Computed values

HISS predicts that Ca1 Ge3 Zn4 (P4/mmm) has a density of states within about 0.4 eV of the Fermi level of 0.118 states/eV per atom.

HSE06 predicts that Ag5 In1 Sn1 (C2/c) has a density of states within about 0.4 eV of the Fermi level of 0.227 states/eV per atom.

PBEsol gives Hf on the Y site (HfY) in α-yttrium dicarbide (1 of 8 replaced) a density of states within about 0.4 eV of the Fermi level of 0.255 states/eV per atom.

r2SCAN gives Mn on the Cu site (MnCu) in Ag1 Cu4 (C2/m) (1 of 24 replaced) a density of states within about 0.4 eV of the Fermi level of 0.289 states/eV per atom, a spin polarisation near the Fermi level of -7.53 %, a net spin moment of the cell of 4.294 μB and a largest spin moment on one atom of 4.117 μB.

rMS-RPBEl predicts that the neutral Si vacancy (VSi) in Ba1 Cu1 Si1 (P4/nmm) (supercell of 24 atoms) has a density of states within about 0.4 eV of the Fermi level of 0.540 states/eV per atom.

PBEsol predicts that S on the O site (SO) (4-fold site) in lead(IV) oxide (Pnma) (with 6.25% sulfur) (remark: doubtful: the average over energy may be far from the value at the Fermi level itself, and can even change the other way) has a density of states within about 0.4 eV of the Fermi level of 0.270 states/eV per atom.

HSE06 predicts that a neutral Hf antisite on the Ta site (HfTa) in Hf1 Ta4 Zr1 (F-43m) (supercell of 24 atoms) has a density of states within about 0.4 eV of the Fermi level of 1.520 states/eV per atom.

PBEsol predicts that a neutral Ti-on-Zr antisite in ZrTiNb2N4 (P3m1) (32-atom cell) has a density of states within about 0.4 eV of the Fermi level of 0.348 states/eV per atom.